Simulation summary

Q: What does PBE+D3(BJ) give for ordered W₀.₇₅Mo₀.₂₅S₂ [P6̄m2] (+2.4% [0001] uniaxial strain, lateral dimensions fixed)?
A: The average distance from each atom to its closest neighbor is 2.407 angstrom, the shortest center-to-vertex distance in the W coordination polyhedron is 2.409 angstrom and the distance from W to its farthest first-shell neighbor is 2.409 angstrom.

Q: What does r²SCAN give for HgMn₂Si [P4/mmm]?
A: The magnetic moment is 1.43 μB/atom.

Q: What does PET-OMat-S (machine-learned potential) give for SnAgLiSb₂ [P4̄m2]?
A: The volume is 28.4 Å³/atom.

Q: What does GGA-PBE give for AlCoNb₂S₂ [Pm] (uniaxial strain ∥ [100]: -1.5%)?
A: The a is 4.951 angstrom, the lattice constant b is 3.368 angstrom, the lattice constant c is 5.911 angstrom, the mass per unit volume is 6.107 g cm⁻³, the average distance from each atom to its closest neighbor is 2.346 angstrom and the shortest center-to-vertex distance in the Nb coordination polyhedron is 2.457 angstrom.

Task: estimate the GGA-PBE result for a 2D slab of NbCrTe₄ (in-plane ε_xx = ε_yy = +1%).
Answer: magnetic moment 0.42 μB/atom

Task: estimate the GGA-PBEsol result for Nb₅HfN₆ [P6̄m2] (uniaxial strain ∥ [112̄0]: +1.2%).
Answer: N(E) within ~0.4 eV of E_F 0.248 states/eV per atom, strain energy E_s 2.218 meV atom⁻¹ and σ (uniaxial, tension positive) 6.031 GPa

Q: What does PET-OMat-S (machine-learned potential) give for Hf2Zr3MoN6 [Cm] (-1.5% biaxial strain in the (100) plane)?
A: The strain energy E_s is 7.830 meV atom⁻¹ and the average in-plane stress (σ_xx + σ_yy)/2 (tensile > 0) is -7.378 GPa.

Q: What does GGA-PBE give for ordered Zn₀.₅Cd₀.₅Sn₂O₃ [Cm]?
A: The electron effective mass m* is 0.79 m₀.